First-principles data

We ran ωB97M(2)//PBE0-D3(BJ) on the gas-phase reaction Zr(MeCp)2Me(OMe) + HF → Zr(MeCp)2MeF + MeOH (remark: not checked against measurements; the reactants first form a complex; the barrier from the reactants' complex may be much higher) and found that its enthalpy of activation, ΔH‡, at T = 298 K for a single step, with separated reactants as the zero of enthalpy is -28.0 kJ mol⁻¹.
We ran HSE06 on r2SCAN+rVV10 geometries on Sc dopant on the Al sublattice at the (10-10)-plane 180° domain wall in wurtzite AlN (-2% in-plane (0001) biaxial strain, zigzag inversion domain wall IDB*, charge 0, wall coverage of one defect per 92 Å², sideways motion with the wall held flat) (remark: not checked against measurements) and found that its migration barrier for the domain-wall step through the defect, easier direction is 3.832 eV, its barrier to the wall stepping through the defect in the less favorable direction is 3.885 eV, its overall DW propagation barrier across the defect site (easier direction) is 3.884 eV, its highest overall energy barrier for domain-wall motion past the defect in the harder direction is 3.903 eV and its pristine-wall migration barrier for the same area of wall is 3.769 eV.
We ran rev-vdW-DF2 on dissociation of adsorbed Hf(NH₃) into Hf* and NH₃* on Hf/N-terminated HfN(100) (remark: this method missed its lab check; the program warned about an electronic state) and found that its barrier height from the adsorbed reactant to the transition state is 0.54 eV.
We ran ωB97X-D3(BJ) on gaseous WCl6⁺ (doublet, cation of: tungsten hexachloride) and found that its vibrational zero-point energy is 0.233 eV, its lowest harmonic vibrational frequency is 52 cm⁻¹ and its max. harmonic vib. freq. is 469 cm⁻¹.
We ran PBEsol ΔSCF on HSE06 geometries on a Ga atom (bonded to 1 H at 1.59 Å and 3 As at 2.43 to 2.50 Å; 1.2 Å into the In0.5Ga0.5As from the interface) in a stack of Al2O3 on In0.5Ga0.5As(110) (remark: atoms' shifts narrowly missed their lab check; one small model of the interface; the alloy is an ordered stand-in) and found that its ΔBE(Ga 2p) vs. the In₀.₅Ga₀.₅As interior mean is -0.43 eV, its initial-state contribution to the Ga 2p core-level shift relative to the mean line inside the In₀.₅Ga₀.₅As is -0.50 eV and its final-state contribution to the Ga 2p core-level shift relative to the mean line inside the In₀.₅Ga₀.₅As is 0.07 eV.
We ran transition-state theory on r2SCAN+rVV10 on the reaction Si-C + H2O → Si-OH + H-C of one molecule with one Si-C bond in amorphous SiC:H with a hydrogen content of 42 at.% (simulation cell Si₄₀C₄₄H₆₀) (one representative site: d(Si–C) = 1.9 Å, attacked Si neighbors 4 C, leaving C neighbors 2 H + 2 Si, ∠Si–C–X = 106°, 108°, 109° from this bond) (remark: not checked against measurements; the glass is a bond-switching model; may be several orders of magnitude too high; no tunnelling or back reaction) and found that its log₁₀ of the elementary-step rate constant in s⁻¹ once the molecule has reached the bond, at 25 °C is -37.4 and its lg r at 25 °C (reaction frequency r per bond in s⁻¹, gas uptake equilibrated at 1 bar) is -40.9.
When gallium at the aluminum position neighboring a nitrogen monovacancy in AlN (aluminum nitride) (ground-state structure at each charge state q) is calculated with HSE06 (remark: not checked against measurements), the Ω_rel for q = -1 with E_F at the valence-band maximum is 2.4 Å³, the relaxation volume ΔV_rel of the -1 charge state, Fermi energy at the conduction band edge is -4.6 Å³, the strain derivative of the defect formation energy, dE_f/dε, for biaxial tension in the (001) plane, q = -1, E_F at the VBM is -41 meV/%, the minimum ∂E_form/∂ε over orientations, uniaxial tension along [100] with lateral relaxation, charge state -1, Fermi level at E_v is -32 meV/% and the maximum strain derivative of the defect formation energy over orientations, uniaxial tension along [100], charge state -1, Fermi level at the VBM is 21 meV/%.
We ran LDA on wurtzite Al0.67Sc0.33N with Zn on 4.17% of the cation sites and Ti on 4.17% of the cation sites (stress-free, one quasi-random Al28Sc16Ti2Zn2N48 cell, single domain) (remark: not checked against measurements) and found that its elastic constant C11 is 300 GPa, its elastic constant C12 is 161 GPa, its elastic constant C13 is 143 GPa, its elastic constant C33 is 167 GPa and its elastic constant C44 is 98 GPa.
We ran transition-state theory on PBE0-D3(BJ) with Lindemann falloff on the gas-phase reaction Ta(CH3O)5 → Ta(CH3O)3(HCHO) + CH3OH (remark: the same calculation in ωB97M-V missed its lab check on main-group rates; the saddle lies below the separated products) and found that its log10 of the pressure-dependent rate constant in s⁻¹ at 300 °C and 100 Pa of N₂ is -4.4.
We ran transition-state theory with Eckart tunneling on PW6B95-D3(BJ)//ωB97X-D3(BJ) on the bimolecular gas-phase exchange RhH(CO)₄ + SiH₂Cl₂ → RhCl(CO)₄ + SiH₃Cl (remark: not checked against measurements; part of the path wasn't followed, so the barrier may be higher) and found that its log₁₀[k_∞(100 °C)/(cm³ molec⁻¹ s⁻¹)] is -32.6, its log₁₀[k_∞(200 °C)/(cm³ molec⁻¹ s⁻¹)] is -28.7, its log₁₀[k_∞(300 °C)/(cm³ molec⁻¹ s⁻¹)] is -26.2 and its log₁₀[k_∞(400 °C)/(cm³ molec⁻¹ s⁻¹)] is -24.4.
When the gas-phase reaction SiH2(NEt2)2 → SiH2(NEt2) + NEt2 is calculated with PBE0-D3(BJ), the interatomic distance from silicon to the nitrogen atom of the leaving ligand in the reactant is 1.714 Å, the sum of Wiberg-Mayer bond orders to the leaving ligand is 0.86, the relaxed force constant of the cleaved bond, before cleavage is 431 N/m, the Q_Bader(L), L = leaving ligand, reactant geometry is -0.78 e and the electronic dissociation energy to frozen fragments is 401 kJ mol⁻¹.
When Mo(CO)6 adsorbed on a full inhibitor layer of isopropanol (bound by iPrOH + OH* → C3H7O* + H2O; 3.6 per nm²), less one molecule per cell, on a-Al₂O₃ (7.2 OH/nm²) (A = 1.11 nm² per cell) is calculated with transition-state theory on rev-vdW-DF2//r2SCAN+rVV10 (remark: not checked against measurements; one patch of a glass that a learned potential made; the slab has a lower form; with estimated vibrations), the Arrhenius E_des for intact molecular desorption at 250 °C is 0.38 eV, the lg(k_des/s⁻¹), molecular desorption, T = 150 °C is 11.9 and the lg(k_des/s⁻¹), molecular desorption, T = 250 °C is 12.7.
We ran binary-encounter-Bethe (BEB) theory on Hartree-Fock orbitals with an ωB97M-V threshold on gaseous TiEtCl (name: chloro(ethyl)titanium) (remark: not checked against measurements; its ionization threshold is unsure; Hartree-Fock's electronic state may differ from DFT's) and found that its 50 eV total electron ionisation (EI) cross-section is 12.1 Å², its 70 eV total electron ionisation (EI) cross-section is 12.7 Å², its 100 eV total electron ionisation (EI) cross-section is 12.3 Å², its 200 eV total electron ionisation (EI) cross-section is 9.73 Å², its 500 eV total electron ionisation (EI) cross-section is 5.71 Å² and its 1000 eV total electron ionisation (EI) cross-section is 3.46 Å².
We ran ωB97M-V//ωB97X-D3(BJ) on the reaction TaFCl₂⁺(g) → TaFCl(g) + Cl⁺(g) (remark: not checked against measurements; a ground state's spin is unsure) and found that its 0 K dissociation energy is 10.15 eV.
When a free-standing (111) film of 4 cation layers cut from non-polar orthorhombic (Pbcn) ZrO2 (indexed on a 5.0 × 5.6 × 5.2 Å cell, bare) is calculated with r2SCAN+rVV10 (remark: not checked against measurements; the Pbcn crystal isn't quite a minimum; it may have no barrier to the lower form; only metastable), the layer-averaged bond length for cation layer 1 (layer 1 outermost, both faces averaged) is 2.066 Å and the layer-averaged bond length for cation layer 2 (layer 1 outermost, both faces averaged) is 2.095 Å.
When layered hexagonal Al₀.₆₇Sc₀.₃₃N, held flat, with Si substituted on 12.5% of cation sites and 4.17% of cation sites left vacant for charge compensation (zero pressure, one Al₂₄Sc₁₆Si₆N₄₈ SQS) is calculated with r²SCAN (remark: not checked against measurements), the unit-cell parameter a is 3.413 Å and the c-axis lattice constant is 4.289 Å.
We ran rev-vdW-DF2//r2SCAN+rVV10 on the etch step *NbCl2 + *Cl → NbCl3(g) (the Nb is an adatom, and takes Cl from the terrace) on Nb(110) with 4.9 Cl per nm² on its terrace (1.23 nm² cell) (remark: not checked against measurements; the saddle may be that of another motion) and found that its activation energy E_a is 0.49 eV and its backward barrier from the adsorbed product state is 0.36 eV.
When the band of the bend of OH bonded to Ge (the lower in wavenumber of 2 such; one mode per cell) at the reacting site after the step O-H* + HfCl4 → O-HfCl3* + HCl on fully passivated Ge(100)-2×1 with one OH on each dimer atom along one side of the row and one H on each along the other (in-plane cell area of 1.3 nm²) is calculated with rev-vdW-DF2 (remark: the product may have lower forms), the harmonic frequency is 879 cm⁻¹.
When Al on Si's site next to a vacancy of C in 4H-SiC in P63mc (4H polytype, charge 0, spin 1/2, on the hexagonal site of C and the quasi-cubic site of Si, about Cs symmetry, nucleus: C with 4 Si at 1.87 to 1.89 Å, 4.88 Å from the atom with the most spin, mean of 2 alike) is calculated with r2SCAN on HSE06 geometries, the net unpaired spin inside the atomic Voronoi polyhedron is 0.030 electrons.
We ran CCSD(T)//ωB97X-D3(BJ) on ion-pair production in the gas phase (e + AsHF → AsF⁺ + H⁻ + e) (remark: not checked against measurements) and found that its 0 K thermochemical threshold energy is 11.37 eV.
We ran PBEsol ΔSCF on r2SCAN+rVV10 geometries on an Al atom (in C5H13AlO; bonded to O and 2 C, and to Si of the surface) of reacted AlMe2(OiPr) (inserted into a surface Si-Si bond) on H/Si(100)-(2×1) (1 ML, one H per dimer atom) (coverage = 0.85/nm2) (remark: its lab check passed, but had no case like this; its calibration, in a metal, may not carry over; other products may be lower) and found that its Al 2p3/2 core-electron binding energy (CEBE) from the adsorbate-free substrate's vacuum level on a scale anchored to one measured line is 77.34 eV.
We ran HSE06 on interstitial Ta in rhombohedral YOF in R-3m (remark: a lower state may be missing; spin-orbit coupling matters here, and is left out; less sure for a partly filled d or f shell; the host's gap may be too narrow; this method missed its lab check) and found that its (2+/3+) charge transition level above the VBM is 3.68 eV, its (2+/3+) charge transition level below the CBM is 2.95 eV, its (1+/2+) charge transition level above the VBM is 4.05 eV and its (1+/2+) charge transition level below the CBM is 2.58 eV.
When the reaction Si-O + H2O → Si-OH + H-O of one molecule with one Si-O bond in Si₂₂C₂₂O₃₃H₆₆ model of organosilicate glass (SiCOH) with a methyl-to-silicon ratio of 1 (one 1.65 Å bond screened for low saddle-point and product energies, nearest neighbours 3 O plus 1 C for the attacked Si and 2 Si for the leaving O, whose bond angle is 128°) is calculated with r2SCAN+rVV10 (remark: the glass is a bond-switching model), the calculated gamma-point energy gap of the simulation cell before exposure to the molecule is 5.89 eV, the calculated zone-centre energy gap of the cell before the neighbouring molecule reacts is 5.80 eV, the calculated gamma-point energy gap of the simulation cell at the TS geometry is 5.78 eV and the calculated E_g(Γ) of the product cell is 5.87 eV.
We ran HSE06 on r2SCAN+rVV10 geometries on ZnO:Mg (66.7 cat%), layered hexagonal structure with the layers fixed flat (ε_xx = ε_yy = +1% referred to the wurtzite phase's (0001) plane, one SQS realization, Mg₃₂Zn₁₆O₄₈) (remark: this method missed its lab check) and found that its calculated band gap E_g (counting any defect levels) is 4.25 eV.
We ran DLPNO-CCSD(T)/CBS//B3LYP-D4 plus ωB97M-V/SMD solvation on SiF₃-OSiH₃ + NH₄⁺/F⁻ (aqueous Si–O cleavage, SiO₂ cluster model) (microsolvated by 3 additional H2O, c(preassociated etchant) = 1 mol/L, associative path) (remark: this method missed its lab check) and found that its free energy of the Si–O bond-breaking transition state TS4 relative to the isolated reactants at 25 °C is 7.8 kJ mol⁻¹ and its G_rel of the product complex (25 °C, reference: infinitely separated reactants) is -14.8 kJ mol⁻¹.
When interstitial H near the interface of amorphous HfO2 on monolayer WSe2 (6.7 Å into the amorphous HfO2 from interface 2, bonded to 1 O at charge +1, bonded to 2 Hf at charge -1) is calculated with HSE06+D3(BJ) (remark: one site in one model), the integrated spin density in charge state -1 is 0.00 μ_B, the shortest interatomic distance from the H atom to a bonded neighbour, Hf, charge state -1 is 1.894 Å and the q_IAO(H), charge state -1 is -0.24 e.
We ran PBEsol on Mo(110)-supported Al5 cluster (without surface reaction) (remark: the same calculation in r2SCAN+rVV10 missed its lab check) and found that its energy of the heaped or upright form less the flat-lying form is 0.95 eV.
We ran ωB97M-V//ωB97X-D3(BJ) on gaseous HfClBr2⁻ (singlet, anion of: dibromochlorohafnium) and found that its S–T gap E_triplet − E_singlet (without ZPVE) is 0.42 eV.
When an ordered monolayer of the phosphonic acid C12H27O3P (R-PO(OH)2 → RPO3H* + H*, R = dodecyl, H* on a surface anion) on bare wurtzite ZnO(10-10) (2.98 molecules/nm², 1 per cell) is calculated with optB88-vdW on rev-vdW-DF2 geometries (remark: this kind of calculation missed its lab check; such changes were mostly too negative; protons moved, so the layer isn't quite the equation's product), the work function shift ΔΦ on coating (vacuum-level step, excluding band bending) is 0.20 eV.
We ran r²SCAN on a free-standing 0.84 nm thick (001) film of NiSi (nickel monosilicide) in Pnma (12 atomic layers, Si termination top and bottom, bulk-truncated d_12(Si–Ni) = 0.59 Å, ordered Cl adatoms (5.9 nm⁻²) on the top face only, 300 K, I ∥ [100]) (remark: not checked against measurements) and found that its ballistic Landauer conductance per width is 4.40 G₀/nm, its ballistic electrical conductance divided by cross-section area is 0.408 ×10¹⁵ S/m², its ballistic G/A as a fraction of the bulk value is 0.630 and its conductivity relative to bulk at the same constant relaxation time is 0.323.
When an oxygen monovacancy in rutile titanium dioxide (charge 0, spin 1, about C1 symmetry, nucleus: O with 3 Ti at 1.87 to 2.00 Å, 4.04 Å from the atom with the most spin) is calculated with HSE06 (remark: the sign means little, as η is near 1), the ¹⁷O quadrupole coupling constant is -1.32 MHz and the η_EFG is 0.97.
We ran HSE06 on r2SCAN+rVV10 geometries on Lu,Ta-codoped polar orthorhombic ZrO₂ (Pca2₁) with 3.12% Lu and 3.12% Ta on the cation sites (stress-free boundary conditions, one quasirandom Zr₃₀LuTaO₆₄ simulation cell, whole-cell polarization switching that swaps polar and spacer layers) (remark: not checked against measurements; the band's highest image may be no saddle; may be too low, as this method's own top may lie elsewhere; another path to the same state is lower) and found that its ferroelectric switching barrier is 35.5 meV per formula unit.